With r2SCAN+rVV10 with HSE06 band edges, we obtain for Fm-3m Al(111) on Fm-3m HfO2(111) (remark: this method failed a lab check: a barrier's change between two metals on one substrate) a Schottky barrier to the conduction band of 1.37 eV and a Schottky barrier to the valence band of 4.06 eV. Measurements on Al on HfO2 find a Schottky barrier for electrons of 2.3 eV (film, zero-field, Al/HfO2/SiO2/Si stack, internal photoemission). With r2SCAN+rVV10 with HSE06 band edges, we obtain for a Pd(110) contact on Rb3AuO(110) (remark: this method failed a lab check: a barrier's change between two metals on one substrate) a Schottky barrier to the conduction band of 0.341 eV and a Schottky barrier to the valence band of 0.631 eV. Calculations on a MoC(10-10) contact on MgGeO3(110) with r2SCAN+rVV10 with HSE06 band edges (remark: this method failed a lab check: a barrier's change between two metals on one substrate) yield a Schottky barrier to the conduction band of 0.368 eV and a Schottky barrier to the valence band of 4.22 eV. Calculations on a Ta2C(10-10) contact on LaLuO3(111) with r2SCAN+rVV10 with HSE06 band edges (remark: this method failed a lab check: a barrier's change between two metals on one substrate) yield a Schottky barrier to the conduction band of 2.80 eV and a Schottky barrier to the valence band of 3.76 eV.